DFT results

Formula  Space group  System  Functional  Remark  Calculated smallest direct gap [eV]  experiment
PbZnS₂  Pmn2₁  in the unit cell of HgZnS₂  TPSSh  doubtful: a control may not isolate what it is meant to, or may not be quite as described  1.978  -
InGa3P4  Pm  -  LDA+SOC  -  0.855  -
ZrCl4  I-42m  at 4 GPa  HISS  -  6.058  -
wurtzite BeTe  -  +0.75% isotropic strain within the (112̄0) plane  DD-RSH-CAM  -  3.662  unstrained BeTe (F-43m): smallest direct gap 4.1 eV (298 K)